Calculated properties

At the MACE-MPA-0 (machine-learned potential) level, B2 Ir3 Pt3 Ta2 in #99 shows an E_f of -0.3 eV per atom.
At the DFT (LDA) level, TiWS3Se in P3m1 (remark: doubtful: it includes the strain energy of another functional's geometry) shows an E_f of -1.1 eV per atom.
According to optB88-vdW, Pb1 Sb2 Sn1 in #160 (remark: doubtful: it includes the strain energy of another functional's geometry) has an E_f of 0.1 eV per atom.
According to DFT (PBE), Al1 N6 Sc4 Y1 in #5 has an E_f of -1.6 eV per atom.